Calculated properties

SnCuYS₃ (Ama2), Cu-site Cd, 1 in 6
functional: hybrid DFT (HSE06)
substitution energy E_sub: 1.6 eV

In₂Au₃Ni₄ (C2/m)
functional: HSEsol
atomic volume: 14 Å^3/atom

GeSi₁₃ (Cm), neutral Ge interstitial, 28-atom cell, Ge-rich
functional: WC
remark: doubtful: it includes the strain energy of another functional's geometry
formation energy: 3.4 eV

CoFe₅Mn₂ (P3m1)
functional: MACE-MPA-0 (machine-learned potential)
ΔE_f: 0.1 eV per atom

IrSF (P3m1), two-dimensional crystal, 2 layers
functional: HSE06+D3(BJ)
calculated energy band gap: 2.1 eV

Ga₂Ti₆C (P6̄2m), neutral C antisite on the Ga site, 27-atom cell
functional: SOGGA11
electronic DOS in a window of about ±0.4 eV centered on the Fermi energy: 0.929 states/eV per atom

IrBiSe (P21/c), (010) surface, 9.5 Å film
functional: BEEF-vdW
WF: 4.7 eV

(001)-oriented NaSO₄ surface (P1̄), 5.8 Å film
functional: DFT (r2SCAN)
ionization potential (IP): 7.6 eV

(101̄0)-oriented Sn₂Al₃RhLa₃ surface (P6̄2m), 19.3 Å film
functional: DFT (PBEsol)
WF: 3.1 eV

ZrSn2Se6 (P-31m), sheet, 1 layer
functional: rVV10
ionization potential (IP): 6.2 eV

CuAu₃Mg (C2/c)
functional: rev-vdW-DF2
electronic DOS in a window of about ±0.4 eV centered on the Fermi energy: 0.294 states/eV per atom

(010)-oriented B₃NPAs surface (Cm), 5.9 Å film
functional: SG4
CBM depth below vacuum: 4.2 eV

Rb2ZrBr3Cl3 (Fmm2)
functional: MS1
remark: doubtful
direction-averaged hole mass m_h (harmonic mean): 1.282 m_0

RhPt3 (R-3m), (11-20) surface, 6.9 Å film
functional: hybrid DFT (HSE06)
remark: doubtful: it includes the strain energy of another functional's geometry
surface energy σ: 2.0 J/m2

Ni₇IrGeSi₇ (Pm), Ni-site Au (site 7 of 7), 1 in 14
functional: DFT (LDA)
remark: doubtful: it includes the strain energy of another functional's geometry
substitution energy E_sub: 1.6 eV

ordered Cd₀.₈Hg₀.₂Te (Cm), neutral Hg antisite on the Te site (site 5 of 5), 30-atom cell
functional: DFT (r2SCAN)
remark: doubtful
calculated HOMO-LUMO gap: 0.096 eV

(311)-oriented Li₂O surface (Fm3̄m), 13.8 Å film
functional: DFT (PBEsol)
ionization potential (IP): 4.2 eV

ordered Sc₀.₅In₀.₅N (Pmma)
functional: hybrid DFT (HSE06)
calculated largest gap near E_F: 1.931 eV
calculated HOMO-LUMO gap: 1.931 eV

(010)-oriented Cd₂Tl₃I₇ surface (Pbam), 7.4 Å film
functional: DFT (PBEsol)
average nearest-neighbor distance ⟨d_NN⟩: 2.966 Å
extent of the slab's atomic coordinates along the surface normal: 5.915 Å
minimum distance between any two atoms: 2.720 Å

BiSnSc₄N₂ (P6̄m2), neutral Sc antisite on the Bi site, 32-atom cell, from the pure elements
functional: r2SCAN+SOC
remark: doubtful: it includes the strain energy of another functional's geometry
formation energy: 0.7 eV

AlRu₄Ta₃ (P4/mmm), Al-site Si, 1 in 4
functional: DFT (r2SCAN)
unit-cell parameter a: 3.059 Å
c lattice constant: 12.93 Å
mean distance between the dopant and its 8 nearest neighbours: 2.596 Å
change in average atomic volume: -0.431 %

ScRh4Ga3 (R-3m), (10-10) surface, 6.2 Å film
functional: DFT (r2SCAN)
WF: 4.2 eV

Te₂As₂Se (R3̄m), two-dimensional crystal, 3 layers
functional: r2SCAN+D3(BJ)
cleavage energy: 0.4 J/m2

Ag3PSe4 (Pmn21), S substituting for Se (site 1 of 3), 1 in 16
functional: hybrid DFT (HSE06)
substitution energy E_sub: -0.2 eV

Ge2Si3C2 (R3m), As substituting for Ge (site 1 of 4), 1 in 12
functional: r2SCAN+rVV10
substitution energy E_sub: -0.2 eV

CuBaGe₃, thin film exposing the (100) face, about 9 Å thick (on the ordered crystal's own axes), with Pt for the outermost Cu
functional: hybrid DFT (HSE06)
remark: doubtful: this k-mesh is coarse for a metal
WF: 3.9 eV

U2CrN3 (Immm), (010) surface, 3.7 Å film
functional: DFT (PBEsol)
electronic DOS in a window of about ±0.2 eV centered on the Fermi energy: 1.168 states/eV per atom
spin polarization P close to the Fermi level: 85.20 %

RuTaSi (P2₁/m)
functional: DFT (PBEsol)
ΔE_f: -0.7 eV per atom

(100)-oriented AlGaZn₂Ca surface (I4̄m2), 4.1 Å film
functional: EV93
electronic DOS in a window of about ±0.2 eV centered on the Fermi energy: 0.682 states/eV per atom

Na6CdGe2 (C2/m), neutral Ge vacancy, 36-atom cell
functional: DFT (PBEsol)
remark: doubtful: the cell isn't fully relaxed
electronic DOS in a window of about ±0.4 eV centered on the Fermi energy: 0.278 states/eV per atom

MgZr3Ir2NiAlGa (Pm)
functional: optB88-vdW
electronic DOS in a window of about ±0.4 eV centered on the Fermi energy: 0.594 states/eV per atom

spinel MnO₂, neutral vacancy on the O sublattice, 24-atom cell
functional: r2SCAN+rVV10
remark: not the ground state
net μ_spin per cell: 26 Bohr magnetons
maximum site-projected spin moment: 3.312 Bohr magnetons